Simulation summary

Crystal  Symmetry  Method  Result
Fe$_{4}$O$_{3}$Br$_{6}$  R3m  PBE  largest atomic moment 3.06 μB; magnetisation 0.23 T
YCo3Rh2  P6/mmm  PBE  largest atomic moment 1.77 μB; magnetisation 0.77 T; size of the spin polarisation at Fermi level 53 %; lead of parallel spins over the best other order 25 meV per magnetic atom